Computed values

Task: estimate the r2SCAN-D4//rev-vdW-DF2 result for solid Os(C5H4Br)(C5H5) (C5H4Br has SMILES Brc1ccc[cH-]1) (molecular crystal, space group P21/m, 2 formula units per primitive cell, hypothetical packing copied from the Ru analogue) (remark: the same calculation in rev-vdW-DF2 missed its lab check on differences between like compounds; melting and decomposition are ignored; this method overstates metal-organics' vapor pressures, on average over tenfold).
Answer: log₁₀(P_sat/Pa) at 25 °C 0.7, log₁₀(P_sat/Pa) at 50 °C 1.9, log₁₀(P_sat/Pa) at 100 °C 3.7, log₁₀(P_sat/Pa) at 150 °C 5.1 and temperature at which the vapour pressure of the solid reaches 1 Torr 329 K

Q: What does CCSD(T)//ωB97X-D3(BJ) give for gas-phase DEA of Nb(vinyl)Cl4 to NbCl4 + C2H3⁻ (remark: not checked against measurements; some of this molecule's thresholds have a large triples correction)?
A: The thermodynamic threshold (T = 0 K) is 1.40 eV.

Task: estimate the r2SCAN+rVV10 result for rocksalt-structured GaN with 4.17% of its cation sites taken by Sr and 4.17% by Sn (stress-free, one quasi-random Ga44Sr2Sn2N48 cell) (remark: not checked against measurements).
Answer: lattice constant a 4.283 Å

Q: What does r2SCAN+rVV10 on r2SCAN geometries give for an W atom inserted into amorphous Zr2Al2O7 (charge +6, Fermi level at mid-gap, mean over cells' lowest sites) (remark: not checked against measurements; a learned potential made the glass)?
A: The dissolution energy relative to bulk W is 1.96 eV and the solution energy relative to a free W atom is -6.40 eV.

Q: What does rev-vdW-DF2 on r2SCAN+rVV10 geometries give for the reaction Si-N + HBr → Si-Br + H-N of one molecule with one Si-N bond in silicon-rich amorphous SiN:H containing 13 at.% hydrogen (modeled as Si52N56H16) (at one 1.78 Å bond picked for a low transition state, with the attacked Si bonded to 3 N and 1 Si, and the leaving N to 3 Si at angles of 103° and 113° to the bond) (remark: barely checked against measurements; the glass is a bond-switching model; probably about 0.2 eV too low, to judge by coupled cluster on molecules; the attacked bond doesn't fully break)?
A: The saddle-point energy (isolated molecule + pristine glass taken as zero) is -0.28 eV.

Q: What does r2SCAN ΔSCF on r2SCAN+rVV10 geometries give for a surface O atom (bonded to H and In, and to Ga of the adsorbate; 0.8 Å above the adsorbate-free surface's top heavy atom) beside the adsorbed product of the step O-GaEt2* + H2O → O-GaEt(OH)* + C2H6 (earlier: GaEt3 binds at O-H and loses Et as C2H6) on hydroxylated bixbyite In2O3(111), with 3.4 bridging OH per nm² (coverage 0.56 per nm²) (remark: its lab check passed, but had no case like this; the product may have lower forms)?
A: The EB(O 1s) (adsorbate-free surface E_vac = 0, calibrated to one experimental line) is 536.03 eV, the oxygen 1s core-electron binding energy shift (ΔCEBE) from the same level in the substrate is 2.16 eV, the initial-state contribution to the substrate-referenced oxygen 1s binding-energy shift is 0.79 eV and the ΔBE_final(O 1s) vs. substrate peak is 1.37 eV.

Task: estimate the r2SCAN ΔSCF on r2SCAN+rVV10 geometries result for an F atom (bonded to 2 Pd of the surface) of reacted ClF3 (split into Cl (on Pd) and 3 × F (on Pd)) on pristine palladium (111) substrate (coverage 0.95 per nm²) (remark: not checked against measurements; other products may be lower).
Answer: ΔEB(F 1s) + Φ(adsorbate-free surface), relative to the average over 3 F bonded to Cl in gaseous ClF3 -6.02 eV, initial-state part of the F 1s shift (relative to F bonded to Cl in gaseous ClF3, a mean over 3 such atoms, after adding the adsorbate-free surface's work function) -2.21 eV and final-state (screening) part of the F 1s shift (relative to F bonded to Cl in gaseous ClF3, a mean over 3 such atoms, after adding the adsorbate-free surface's work function) -3.81 eV

Q: What does r2SCAN+rVV10 give for the band of the bend of OH bonded to Al (one mode per cell) at the reacting site after the step O-AlMe(OiPr)* + H2O → O-Al(OH)(OiPr)* + CH4 (earlier: AlMe2(OiPr) monomer binds at O-H and loses Me as CH4) on a-InGaZnO4 surface at a coverage of 6.9 OH/nm² (1.2 nm² cell) (remark: not checked against measurements; one small patch, and a learned potential made the glass; the product may have lower forms)?
A: The IR intensity per cell with the field normal to the surface is 110 km/mol.

Q: What does LDA on r2SCAN+rVV10 geometries give for a free-standing (110) film of 6 cation layers cut from rutile (P42/mnm) TiO2 (2×1 cell, bare, doped with 2 Nd for Ti and 1 O vacancy per 38 Å² cell, dopants in the outermost cation layer) (remark: the same calculation in r2SCAN+rVV10 missed its lab check)?
A: The ΔE_seg from the slab center, negative if favorable is -0.394 eV per Nd.

Q: What does RPBE//r2SCAN+rVV10 give for bare Ir(100) following sulfur adsorption, 3.4 × 10¹⁴ cm⁻² S added (1.18 nm² cell) (remark: r2SCAN+rVV10 missed its lab check on level shifts)?
A: The electronic work function is 5.06 eV and the modification-induced work function change, ΔΦ is -0.34 eV.

Q: What does r2SCAN give for Ta_Ru substitutional defect at the coincidence-site interface of RuAl(110) and TiN(111) with Ti termination of TiN (one solute atom per 1.64 nm², matched at 13:21 surface cells, rotated by 11.3°, TiN strained by 1.7% and -1.2%) (remark: not checked against measurements; an idealized interface, with no sites tried inside the TiN)?
A: The minimum segregation energy over all sites, relative to a substitutional site in bulk RuAl (negative if bound) is 0.16 eV.

Q: What does LAK on r2SCAN geometries give for a Zn atom (bonded to 4 O; 3.31 Å from the defect) at an O vacancy holding one H (charge -1; as H on metal; the missing O was bonded to 1 In and 3 Zn; nearest metals Zn at 1.7 Å, Zn at 1.9 Å, In at 2.1 Å, Zn at 2.6 Å and Zn at 2.9 Å) in In-Zn-O in the amorphous phase (In:Zn at. ratio 1:5) (remark: such values missed their lab check; a learned potential made the glass; it may ionize in a larger cell; metals trap two of the electrons, and in HSE06 such forms are almost never as stable as charge +1)?
A: The nuclear quadrupole coupling constant C_Q of ⁶⁷Zn is -14.1 MHz.

Task: estimate the rev-vdW-DF2//r2SCAN+rVV10 result for the removal of one surface atom as RuO4(g) on clean RuAl(110) surface after uptake of 12.0 O atoms/nm² (1.00 nm² cell) (remark: not checked against measurements; a rebuilt layer, which a real surface needn't reach; an upper bound; r2SCAN+rVV10's magnetism here may be an artefact).
Answer: lowest-energy removal cost among the sites examined, any ligands taken off the surface 19.03 eV

Task: estimate the LC-ωPBE-D3(BJ)/SMD//B3LYP-D4 result for the reaction in which HF2⁻ cleaves the W–N bond of WO2(OH)-NHWO2OH, a model fragment of an oxidised tungsten nitride surface, in an aqueous medium (3 further explicit waters, etchant at 1 mol/L, a path on which the metal first binds the new group) (remark: this method missed its lab check; the metal has fewer neighbors than in many solids, so may react far more easily than its film; the metal may hold too few waters; ωB97M-V's barriers on metals are below measured ones; forms with a further bridge, which can be much lower, were left out).
Answer: largest free energy barrier at 25 °C measured from the reactants or any preceding minimum 34.2 kJ/mol and log10 of the Eyring rate constant per bond (s⁻¹) at 25 °C and 1 M etchant 6.8

Task: estimate the HISS result for a regular Al-O bond near the interface of SiO2 on the polar faces of Al0.25Ga0.75N (0.1 Å into the amorphous SiO2 from interface 1, the metal face, (0001), of Al0.25Ga0.75N against SiO2, total charge 0, reaction: Al-O + H2 → Al-H + H-O) (remark: one path at one site in one model; not checked against measurements).
Answer: apparent reaction barrier measured from the isolated neutral site and gaseous H2 0.66 eV and relative energy of the final state (zero: separated neutral site and H2 gas molecule) 0.50 eV

Q: What does PBEsol ΔSCF on r2SCAN+rVV10 geometries give for a C atom (in C2H6Al; bonded to 2 H, C and Al) of the adsorbed product of the step O-AlEt2* → O-AlHEt* + CH2=CH2 (earlier: AlEt3 monomer binds at O-H and loses Et as C2H6) on (101)-oriented α-cristobalite SiO2 with a single-silanol surface concentration of 4.9 × 10¹⁴ cm⁻² (coverage 0.61 per nm²) (remark: its lab check passed, but had no case like this; the product may have lower forms)?
A: The EB(C 1s) (adsorbate-free surface E_vac = 0, calibrated to one experimental line) is 288.99 eV.

Q: What does binary-encounter-Bethe (BEB) theory on Hartree-Fock orbitals with an ωB97M-V threshold give for gaseous HfF4(NCMe) (name: (acetonitrile)tetrafluorohafnium) (remark: not checked against measurements; its ionization threshold is unsure)?
A: The 15 eV total electron ionisation (EI) cross-section is 0.154 Å².

Task: estimate the r2SCAN on r2SCAN+rVV10 geometries result for intact adsorbed pyrrole on bare anatase-phase TiO2 (101) substrate (coverage 0.86 per nm²).
Answer: ΔVL on adsorption with respect to the adsorbate-free substrate -0.36 eV

Q: What does r2SCAN give for manganese incorporated on the tantalum sublattice in Ta4N3 (I4/mmm) (vacancy-ordered rock-salt structure, the lowest of the inequivalent sites) (remark: not checked against measurements; the ideal crystal is unstable in this method)?
A: The solution energy of Mn relative to bulk Mn and bulk Ta is 0.67 eV.

Task: estimate the LAK on r2SCAN geometries result for a Zn atom (bonded to 4 O; 3.90 Å from the defect) at an O vacancy (charge +2; the missing O was bonded to 4 Zn; nearest metals Zn at 2.1 Å, Zn at 2.6 Å, Zn at 2.7 Å, Zn at 2.8 Å and Zn at 3.4 Å) in amorphous Ga-Zn oxide (Ga:Zn = 1:5) (remark: such values missed their lab check; a learned potential made the glass; the sign means little, as η is near 1).
Answer: nuclear quadrupole coupling constant C_Q of ⁶⁷Zn -23.8 MHz

Q: What does ωB97M-V/C-PCM//B3LYP-D4 give for the Ge–H oxidation reaction between the germanium model cluster Ge(GeH3)2(OH)-H and H2O2 in water (3 further explicit waters, etchant at 1 mol/L, an alternative to the lowest path found, multistep oxidation) (remark: this method missed its lab check; ωB97M-V's barriers for Ge and SiGe are far above those from measured etch rates)?
A: The largest free energy barrier at 25 °C measured from the reactants or any preceding minimum is 163.3 kJ/mol.

Q: What does r2SCAN on HSE06 geometries give for tungsten incorporated on the gallium sublattice in alpha-GaN (charge +1, spin 1, about C3v symmetry, nucleus: Ga with 4 N at 1.93 to 1.99 Å, 3.16 Å from the atom with the most spin, mean of 3 alike)?
A: The ⁶⁹Ga quadrupole coupling constant is 16.0 MHz and the atomic spin population (Voronoi partitioning) is 0.015 electrons.

Task: estimate the HSE06 on r2SCAN geometries result for an O atom (bonded to 1 In and 2 Ga; 2.33 Å from the defect) at an O vacancy holding two H (charge +2; as one H on metal and a hydroxyl; the missing O was bonded to 2 In and 1 Ga; nearest metals Ga at 1.9 Å, In at 2.7 Å, Ga at 3.0 Å, Ga at 3.2 Å and In at 3.4 Å) in In-Ga-O in the amorphous phase (In:Ga at. ratio 1:2) (remark: such values missed their lab check; a learned potential made the glass).
Answer: ¹⁷O NMR quadrupolar coupling parameter C_Q 4.74 MHz

Task: estimate the LDA result for antipolar orthorhombic (Pbca) Hf0.5Zr0.5O2 with Gd on 12.5% of the cation sites and compensating vacancies on 3.12% of the O sites (clamped to the polar phase's (001) plane at +2% biaxial strain, in its own lowest orientation, one quasi-random Hf14Zr14Gd4O62 cell) (remark: not checked against measurements).
Answer: minimum pseudocubic lattice parameter 4.960 Å, intermediate pseudocubic lattice constant 5.144 Å and largest pseudocubic lattice parameter 5.310 Å